crystal	theory	net Bader charge on the adsorbate [e]	work function change on adsorption (one adsorbate per 1.35 nm²) [eV]	highest harmonic wavenumber of the adsorbate [cm-1]
CH2C(O)O adsorbate on Ru(10-15)	rev-vdW-DF2	-0.88	0.25	3088